Simulation summary

Compound  Theory  Remark  Migration energy of the substitutional copper–iridium vacancy complex along [1-10] [eV]  Migration energy of the substitutional copper–iridium vacancy complex along [11-1] [eV]  Cu interstitial(cy) migration barrier along [1-10] [eV]
Cu diffusion along the Σ3 (112)[1-10] symmetric tilt grain boundary in fcc Ir  PBEsol  the same calculation in r2SCAN missed its lab check  1.68  1.69  1.30